bare Cu(100) surface, reaction Hf(NMe2)4 → Hf(NMe2)3* + NMe2* (Hf(NMe2)4 = tetrakis(dimethylamido)hafnium) at a full inhibitor layer of butanethiol (bound by BuSH → C4H9S* + ½ H2; 5.9 per nm²), less one molecule per cell,, at a gas pressure of 10 Pa, in a 1.01 nm² simulation cell by transition-state theory on rev-vdW-DF2//r²SCAN+rVV10 (remark: not checked against measurements; a surface atom is drawn up, over an unknown barrier; from a constrained structure, not a true saddle; its electronic state is in doubt; the final products' energy is unknown; the reference layer relaxed to a lower form; with estimated vibrations) => log10 of the net rate per site in s⁻¹, ignoring competing reactions (150 °C) -49.4, log10 of the net rate per site in s⁻¹, ignoring competing reactions (250 °C) -41.0, log10 of the net rate per site in s⁻¹, ignoring competing reactions (350 °C) -35.2
bare TiN(100) surface, reaction Ru(tmm)(CO)3 → Ru(tmm)(CO)2* + CO* (Ru(tmm)(CO)3 = tricarbonyl(trimethylenemethane)ruthenium) at a full inhibitor layer of isopropanol (bound by iPrOH → C3H7O* + ½ H2; 5.0 per nm²), supercell area of 1.78 nm² by rev-vdW-DF2//r²SCAN+rVV10 (remark: not checked against measurements; its electronic state is in doubt) => activation barrier (from the adsorbed state) 2.41 eV
clean amorphous HfO2, reaction [C6H6N]* + MoO2Cl2 → Cl* + [C6H6N]MoO2Cl at a full inhibitor layer of aniline (bound by aniline → C6H6N* + H*; 1.7 per nm²), supercell area of 1.19 nm² by rev-vdW-DF2//r²SCAN+rVV10 (remark: not checked against measurements; one patch of a glass that a learned potential made) => reaction energy (from the separated reactants to the adsorbed products) -0.84 eV, reaction energy (from the separated reactants to the separated products) -0.28 eV
bare Ru(0001) surface, reaction [C6H5N]H* + Ru(acac)3 → [C6H5N]Ru(acac)2* + Hacac (Ru(acac)3 = tris(acetylacetonato)ruthenium) at a full inhibitor layer of aniline (bound by aniline → C6H6N* + ½ H2; 1.9 per nm²), at a gas pressure of 10 Pa, in a 1.57 nm² simulation cell by transition-state theory on r²SCAN+rVV10 (remark: not checked against measurements; the top may be a constrained point on the way into the layer; with estimated vibrations) => log10 of the prefactor of the reaction from the adsorbed state in s⁻¹ (250 °C) 8.6, log10 of the rate constant of the reaction from the adsorbed state in s⁻¹ (250 °C) 4.3